Simulation summary

harmonic transition-state theory on optB88-vdW//rev-vdW-DF2 gives the reaction Al(Me-amd)* → Al* + Me-amd* on Ru(10-11) (Me-amd: N,N'-dimethylacetamidinate) (remark: the same calculation in rev-vdW-DF2 missed its lab check on barriers) a log10 of the forward rate coefficient in s⁻¹ at 200 °C of 6.0, a log10 of the forward rate coefficient in s⁻¹ at 300 °C of 7.4, a log10 of the forward rate coefficient in s⁻¹ at 400 °C of 8.4 and a log10 of the reverse rate constant in s⁻¹ at 300 °C, per site at unit coverages of 5.9.